compound  symmetry  functional  remark  result  expt.
Sn4Se3S  #221  PBEsol  -  density 6.034 g/cm³; mean distance to the nearest neighbour 2.947 Å; lattice constant a 5.894 Å; mean distance from Se to its 6 nearest neighbours 2.947 Å; mean distance from S to its 6 nearest neighbours 2.947 Å  -
Sr2ZrSnO6  #225  PBEsol  -  density 5.811 g/cm³; mean distance to the nearest neighbour 2.212 Å; lattice constant a 8.193 Å; mean distance from Sr to its 12 nearest neighbours 2.897 Å  -
Ge2SeS3  #1  PBEsol  -  density 3.346 g/cm³; mean distance to the nearest neighbour 2.254 Å; lattice constant a 6.845 Å; lattice constant b 6.999 Å; lattice constant c 11.92 Å; mean distance from Se to its 2 nearest neighbours 2.369 Å  -
HfSiO4 (hafnium(IV) silicate)  #11  PBEsol  -  density 7.101 g/cm³; mean distance to the nearest neighbour 1.737 Å; lattice constant a 5.333 Å; lattice constant b 3.566 Å; lattice constant c 6.798 Å; β of the conventional cell 101.8 °  HfSiO4 (phase not stated): density 6.97 g/cm³
ZrTi3O8  #121  PBE  -  density 4.753 g/cm³; mean distance to the nearest neighbour 1.907 Å; lattice constant a 4.887 Å; lattice constant c 10.61 Å; mean distance from Ti to its 4 nearest neighbours 1.902 Å  -
In2AlGa3N6  #8  PBE  -  density 5.908 g/cm³; mean distance to the nearest neighbour 1.982 Å; lattice constant a 12.27 Å; lattice constant b 3.308 Å; lattice constant c 7.885 Å; β of the conventional cell 105.0 °  -
Si7Ge3CSn3  Cm  PBE  -  density 4.160 g/cm³; mean distance to the nearest neighbour 2.310 Å; lattice constant a 17.42 Å; lattice constant b 3.985 Å; lattice constant c 9.714 Å; β of the conventional cell 112.1 °  -
K4Pb2P2BrCl  Immm  PBE  doubtful: the k-mesh, or the interpolation on it, may be too coarse  density 3.485 g/cm³; mean distance to the nearest neighbour 2.904 Å; lattice constant c 10.52 Å  -
Ca4Se3S  #221  PBEsol  -  density 3.639 g/cm³; mean distance to the nearest neighbour 2.904 Å; lattice constant a 5.808 Å; mean distance from S to its 6 nearest neighbours 2.904 Å; mean distance from Se to its 6 nearest neighbours 2.904 Å  -
InGaAlSbAs2  #5  PBEsol  -  density 5.059 g/cm³; mean distance to the nearest neighbour 2.530 Å; lattice constant a 5.962 Å; lattice constant b 17.86 Å; lattice constant c 5.957 Å; β of the conventional cell 90.09 °  -
Cs4Ag2SbBi  #38  PBE  -  density 4.981 g/cm³; mean distance to the nearest neighbour 3.348 Å; lattice constant a 7.063 Å; lattice constant b 11.84 Å; lattice constant c 8.595 Å; mean distance from Cs to its 15 nearest neighbours 4.285 Å  -
SnGeO4  #3  r2SCAN  -  density 4.365 g/cm³; mean distance to the nearest neighbour 1.795 Å; lattice constant a 5.117 Å; lattice constant b 5.749 Å; lattice constant c 9.919 Å; β of the conventional cell 93.04 °  -
BaGaAu4  #191  r2SCAN  -  density 11.74 g/cm³; mean distance to the nearest neighbour 2.903 Å; lattice constant a 4.689 Å; lattice constant c 7.388 Å; mean distance from Ga to its 7 nearest neighbours 3.075 Å; mean distance from Au to its 7 nearest neighbours 2.895 Å  -
Ca2TiSnO6  #146  r2SCAN  -  density 4.431 g/cm³; mean distance to the nearest neighbour 2.044 Å; lattice constant a 5.420 Å; lattice constant c 15.14 Å; mean distance from Ti to its 6 nearest neighbours 1.999 Å; mean distance from Sn to its 6 nearest neighbours 2.086 Å  -
In2GaAl3P6  #8  PBE  -  density 3.472 g/cm³; mean distance to the nearest neighbour 2.408 Å; lattice constant a 6.922 Å; lattice constant b 11.99 Å; lattice constant c 6.917 Å; β of the conventional cell 109.5 °  -
Al3GaTe2Se2  #5  PBEsol  -  density 4.827 g/cm³; mean distance to the nearest neighbour 2.635 Å; lattice constant a 10.01 Å; lattice constant b 7.859 Å; lattice constant c 6.249 Å; β of the conventional cell 127.9 °  -